First-principles data

Q: What does ωB97M-V//ωB97X-D3(BJ) give for gaseous ICl2 (name: iodine dichloride)?
A: The change in the anion's energy on relaxing from the neutral's geometry is -0.86 eV.

Q: What does a collision-limit estimate on ωB97M(2)//PBE0-D3(BJ) give for the gas-phase reaction Pt(CO)3(CNMe) → Pt(CO)3 + CNMe (CNMe: methyl isocyanide) (remark: not checked against measurements)?
A: The log10 of an upper bound on the high-pressure rate constant in s⁻¹ (200 °C) is 8.6, the log10 of an upper bound on the high-pressure rate constant in s⁻¹ (300 °C) is 10.1 and the log10 of an upper bound on the high-pressure rate constant in s⁻¹ (400 °C) is 11.2.

Task: estimate the r2SCAN-D4//ωB97X-D3(BJ) result for gaseous HN3 (name: hydrazoic acid) (remark: this method's mean absolute error is over its lab check's limit).
Answer: vertical ionization energy 10.73 eV

Q: What does r2SCAN+rVV10 give for a surface Pt atom (bonded to 9 Pt, and to Mo of the adsorbate; 0.1 Å below the adsorbate-free surface's top heavy atom) beside the adsorbed product of the step Mo(CO)6 → Mo(CO)5* + CO* on clean Pt(111) surface (adsorption density 0.94 nm⁻²) (remark: the program warned about the relaxation's electronic state; the product may have lower forms)?
A: The shortest bond length Pt-Pt is 2.66 Å, the longest bond length Pt-Pt is 3.12 Å and the bond length Pt-Mo (to the adsorbate) is 2.60 Å.

Task: estimate the RPBE result for Ti-for-Ni substitution at the coincidence-site-lattice interface of NiAl(110) with O-terminated α-quartz SiO₂(0001) (Γ = 1/1.74 atoms/nm², 15:8 interface supercell, twisted by 30°, SiO₂ lattice strained 2.9% and 0.8%) (remark: the same calculation in r2SCAN missed its lab check; an idealized interface, with no sites tried inside the SiO2; the partner has distorted; the conductor would break within itself first; the fracture surfaces are metastable; the bare oxygen-rich face may have a lower form).
Answer: Rice-Wang change in the work of separation per solute atom (negative if embrittling) (solute on the NiAl fracture surface) 0.29 eV

Task: estimate the DFT (r2SCAN) result for an O atom (bonded to 1 In and 2 Ga; 3.40 Å from the defect) at an O vacancy (charge +2; the missing O was bonded to 1 In and 2 Zn; nearest metals In at 2.2 Å, Zn at 2.4 Å, Zn at 2.5 Å, Ga at 2.7 Å and Ga at 2.8 Å) in amorphous InGaZnO₄ (remark: not checked against measurements; a learned potential made the glass; without the cell's charged background, about 0.2 eV higher per unit of positive charge; with the core hole its sign may differ).
Answer: initial-state O 1s binding-energy shift (relative to its element's mean in the defect-free film) 0.21 eV and initial-state O 1s binding-energy shift (relative to the same atom without the defect) 0.04 eV

Task: estimate the hybrid DFT (HSE06) result for a single-atom O adsorbate on free-standing penta-PdSe₂ monolayer (remark: a hybrid suits the metal reservoir poorly; not checked against measurements).
Answer: formation energy when neutral (from O2 gas) -0.06 eV

Task: estimate the LAK on r2SCAN geometries result for InGaZnO₄:Sn (R3m) at a doping concentration of 7.7×10²⁰ cm⁻³ (6.25% of Zn replaced) (host crystal with unmixed Ga and Zn layers at its undoped r2SCAN lattice constants, regularly spaced neutral dopants, without spin-orbit effects) (remark: not checked against measurements; its carriers just fill a band of the ordered array, and might be free in a random alloy).
Answer: calculated gap between the doped cell's filled and empty bands (at the sampled k-points) 0.031 eV

Q: What does r2SCAN + SOC + Boltzmann transport with a constant mean free path give for PdSe (space group P4₂/m) (after r2SCAN structural relaxation) (remark: the same calculation in r2SCAN missed its lab check; its Fermi surface is small, so slight doping could change this greatly; it has a gap, or nearly one, in some functional, so may be no metal)?
A: The apparent carrier density from the size of the mean Hall coefficient at 295 K is 0.221 ×10²² cm⁻³ and the Hall mobility at 295 K per nm of mean free path is 0.620 cm²/(V s).

Q: What does transition-state theory on ωB97M-V//r2SCAN+rVV10 with a CCSD(T) cluster correction give for the reaction H2(g) + Cl* → H* + HCl(g) (exchange with a surface group; the two bonds swap partners) at a surface Si atom on otherwise H-covered 4H-SiC(0001) (a neighbouring Si bears H, 0.98 nm² cell) (remark: not checked against measurements)?
A: The log10 of the rate of crossing the barrier in s⁻¹ (from the gas at 1 Torr, per free site, 1100 °C) is -6.4, the log10 of the rate of crossing the barrier in s⁻¹ (from the gas at 1 Torr, per free site, 1350 °C) is -4.7 and the log10 of the rate of crossing the barrier in s⁻¹ (from the gas at 1 Torr, per free site, 1600 °C) is -3.5.

Q: What does r2SCAN+rVV10 give for a 6-atom rhodium cluster on the bare (001) face of β-Mo₂N (lowest-lying isomer found, unreacted with the support) (remark: this method missed its lab check; the program warned about an electronic state; the slab's magnetism may be an artefact; the flat form isn't level)?
A: The binding energy per atom against isolated adatoms (positive if bound) is 0.03 eV, the energy to detach one atom as an isolated adatom is -0.27 eV, the energy per atom relative to the bulk metal is 0.62 eV and the binding energy per atom against free atoms (positive if bound) is 5.17 eV.

Task: estimate the r2SCAN on r2SCAN+rVV10 geometries result for the adsorbed product of the step Si-H* + Ru(EtCp)(dmpd) → Si-Ru(EtCp)* + Hdmpd (dmpd = 2,4-dimethylpentadienyl) on H-terminated Si(100)-(2×1) (one H per dimer atom) (adsorption density 0.85 nm⁻²) (remark: the product may have lower forms).
Answer: shift of the vacuum level by the adsorbate (relative to the adsorbate-free surface) -0.85 eV

Q: What does HSE06-D3(BJ)//r2SCAN+rVV10 give for the ligand transfer O* + CCl4 → O-CCl3* + Cl*, which hands Cl to a top Zn atom (originally bonded to 3 O) on ZnO(101̄0) (wurtzite, P6_3mc, bare surface) (in-plane supercell area: 1.34 nm2) (remark: not checked against measurements; other bonds change too)?
A: The reaction energy (from the separated reactants to the product) is -3.40 eV.

Q: What does HSE06 at r2SCAN's lattice give for the (Al_Hf + Hᵢ) complex in m-HfO₂ (charge -2, C1 symmetry, local vibrational mode: the 3rd highest of 3)?
A: The harmonic wavenumber is 1012 cm-1.

Task: estimate the r2SCAN+rVV10 result for a Cu monomer on W(110) (remark: this method missed its lab check on barriers).
Answer: hopping diffusion barrier in the easiest direction 0.324 eV

Task: estimate the r2SCAN-D4//ωB97X-D3(BJ) result for the gas-phase dissociative electron attachment e⁻ + HfEt(NMe2)3 → HfEt(NMe2)2 + NMe2⁻ (remark: not checked against measurements).
Answer: thermochemical threshold energy at 0 K 3.55 eV

Task: estimate the HSE06 on r2SCAN+rVV10 geometries result for a (001) superlattice of rock-salt MgO and BeO (5 and 1 cation planes in turn, stress-free, space group P21) (remark: not checked against measurements; functionals give different space groups).
Answer: calculated band gap 6.4 eV

Task: estimate the transition-state theory on r2SCAN+rVV10 result for the reaction HfCl4 → HfCl3* + Cl* at a full inhibitor layer of hexanethiol (bound by HexSH → C6H13S* + ½ H2; 5.7 per nm²), less one molecule per cell, on clean Ru(0001) surface (1.57 nm² supercell, gas pressure 10 Pa) (remark: not checked against measurements; from a constrained structure, not a true saddle; the inhibitors move aside, over an unknown barrier; the top may be a constrained point on the way into the layer; with estimated vibrations).
Answer: log10 of the prefactor of the reaction from the adsorbed state in s⁻¹ (250 °C) 12.1 and log10 of the rate constant of the reaction from the adsorbed state in s⁻¹ (250 °C) 0.9

Q: What does LDA on r2SCAN+rVV10 geometries give for a shorted capacitor of wurtzite Ga0.67Sc0.33N (0001) between Nb-ended NbN(111) electrodes (8 cation planes thick, ordered alloy with zigzag chains of the rarer cation, rock-salt NbN strained to fit the film, abrupt single-domain model) (remark: the same calculation in r2SCAN+rVV10 missed its lab check; the electrode is strained by up to 6.2%; includes any change in the interface's bonding)?
A: The change in the electron barrier on polarization switching (pointing away from the electrode minus toward it) is 0.17 eV.

Task: estimate the r2SCAN+rVV10 result for the reaction O-Hf(MeCp)2(OMe)* + H2S → O-Hf(MeCp)2(SH)* + MeOH (co-reactant's ligand exchange; following O-H* + Hf(MeCp)2Me(OMe) → O-Hf(MeCp)2(OMe)* + CH4; the grafted Hf is bonded to one O of the surface) on α-cristobalite SiO2(101) with 4.9 single silanols per nm² (1.63 nm² cell) (remark: not checked against measurements).
Answer: adsorption energy before reaction (negative if bound) -0.46 eV, reaction energy (from the separated reactants to the separated products) 0.21 eV, reaction energy (from the separated reactants to the separated products, at the best site found) 0.15 eV, reaction energy (from the separated reactants to the adsorbed products, before desorption) -0.38 eV and desorption energy of the gaseous product 0.59 eV

Task: estimate the DD-PBE0 on HSE06 geometries result for Si on Al's site next to a vacancy of Al in alpha-Al2O3 (space group R-3c) (charge +1, spin 3/2, about C3 symmetry, nucleus: O with 3 Al at 1.87 to 1.94 Å, with the most spin, mean of 3 alike) (remark: the ground state is unsure).
Answer: isotropic ¹⁷O hyperfine coupling a -17.9 MHz, axial ¹⁷O hyperfine coupling b (A∥ = a + 2b) -42.2 MHz, quadrupole coupling eQVzz/h of ¹⁷O -13.8 MHz and net spin on the atom (in its Voronoi cell) 0.818 electrons

Task: estimate the DFT (r2SCAN) result for an O atom (bonded to 3 In at 2.07 to 2.17 Å) in amorphous In-Ga-Zn oxide (In:Ga:Zn = 10:1:1) (defect-free, quenched sample 3) (remark: such values missed their lab check; a learned potential made the glass).
Answer: quadrupole coupling C_Q of ¹⁷O 6.41 MHz and field-gradient asymmetry η 0.28

Q: What does ωB97M-V//PBE0-D3(BJ) give for the gas-phase reaction Cd(NEt2)2 → CdH(NEt2) + EtN=CHMe (remark: not checked against measurements)?
A: The reaction enthalpy at 298 K is 53.5 kJ/mol, the Gibbs energy of reaction at 298 K and 1 bar is 1 kJ/mol, the Gibbs energy of reaction at 500 K and 1 bar is -39 kJ/mol and the Gibbs energy of reaction at 700 K and 1 bar is -78 kJ/mol.

Q: What does r2SCAN+rVV10 give for tetragonal (P42/nmc) HfO2 with C on 6.25% of the cation sites (stress-free, one quasi-random Hf30C2O64 cell) (remark: not checked against measurements; the tetragonal cell is distorted, and is tetragonal only on average; the cell is held, and may deform if free)?
A: The mean optical permittivity is 4.61.

Q: What does r2SCAN on HSE06 geometries give for interstitial F next to interstitial F in bixbyite In2O3 (space group Ia-3) (charge -1, spin 1/2, about C1 symmetry, nucleus: O with 3 In at 2.13 to 2.26 Å and 1 F at 2.31 Å, with the most spin) (remark: in a test radical the isotropic part was over 25% off the all-electron value)?
A: The isotropic ¹⁷O hyperfine coupling a is -101 MHz and the axial ¹⁷O hyperfine coupling b (A∥ = a + 2b) is -123 MHz.

Task: estimate the RPBE on rescaled PBEsol geometries result for the ScAl₃(221) surface (L12 structure, unreconstructed, vicinal to (111), lowest-energy edge termination in PBEsol at midway chemical potentials, whose least coordinated atom is Sc with 7 neighbours, with 0.33 more Sc atoms per period than the crystal and its terraces would have) (remark: not checked against measurements).
Answer: work function 3.8 eV

Task: estimate the PBE0-D3(BJ)//ωB97X-D3(BJ) result for the gas-phase abstraction MoOCl4 + CH3 → MoOCl3 + CH3Cl (remark: the same calculation in ωB97M-V missed its lab check on transition metals' reaction enthalpies).
Answer: reaction enthalpy at 298 K -149.3 kJ/mol

Task: estimate the r2SCAN+rVV10 result for polar orthorhombic (Pca21) ZrO2 with La on 12.5% of the cation sites and compensating vacancies on 3.12% of the O sites, with the dopants filling adjacent cation planes in turn, normal to the polar phase's b axis (stress-free, Zr28La4O62 cell) (remark: not checked against measurements).
Answer: mean optical permittivity 4.94

Task: estimate the rev-vdW-DF2 result for the dissociation of adsorbed BH₂Cl into adsorbed BH₂ and Cl on Rh(111) (remark: this method missed its lab check).
Answer: activation barrier from the adsorbed reactant 0.43 eV and energy of the transition state relative to the gas-phase reactant -1.85 eV

Task: estimate the rev-vdW-DF2 result for the reaction CCHCHC(C)CC* → CCHCHC(C)C* + C* on Ir(211).
Answer: C-C distance in the transition state (breaking bond) 2.02 Å, magnitude of the transition state's imaginary frequency (rigid slab) 302 cm-1, net Bader charge on the adsorbate in the transition state -1.16 e and zero-point correction to the forward barrier -0.06 eV

Q: What does transition-state theory on optB88-vdW//r2SCAN+rVV10 (no better than guessing on published processes) give for the initial uptake of bis(tert-butylimido)bis(dimethylamido)molybdenum after the inhibitor trimethoxy(propyl)silane (100 Pa; a layer with a one-molecule gap in each cell wherever it stays) on W(110) (bare) against a-Si₃N₄ terminated by NH₂ at 4.3 per nm² and NH at 4.3 per nm² (at 10 Pa precursor) (remark: r2SCAN+rVV10 missed its lab check on sticking probabilities; first steps on ideal surfaces, not a film's selectivity; one patch of a glass that a learned potential made; the limits are for a further step that takes 1 s or no time; the slab has a lower form; this approach missed its lab check on selectivity)?
A: The lower limit of log10 of the uptake rate on W(110) over that on Si3N4 (150 °C) is 1.1 and the upper limit of log10 of the uptake rate on W(110) over that on Si3N4 (150 °C) is 2.8.

Q: What does DFT (LDA) give for Ga-doped rutile TiO₂ with 2 Ga replacing Ti and 2 interstitial H per 8 formula units (most stable configuration found, fully relaxed cell, P1 symmetry, parent rutile axes a ≤ b, monodomain response at 0 K and fixed strain) (remark: the same calculation in r2SCAN+rVV10 missed its lab check; undoped rutile TiO2 comes out much too soft)?
A: The lowest principal static permittivity is 49.7, the middle principal static permittivity is 57.8 and the highest principal static permittivity is 85.9.